DFT results

Calculations on trigonal BiTiSbO₆ in P3̄1c, #163 (T = 300 K) with DFT-r2SCAN yield a 50% thermal conductivity accumulation frequency of 88 cm-1 and a 90% thermal conductivity accumulation frequency of 359 cm-1.
With DFT-r2SCAN, we obtain for tetragonal Sr₂GaNbO₆ in I4/m, #87 (T = 300 K) a 50% thermal conductivity accumulation frequency of 170 cm-1 and a 90% thermal conductivity accumulation frequency of 381 cm-1.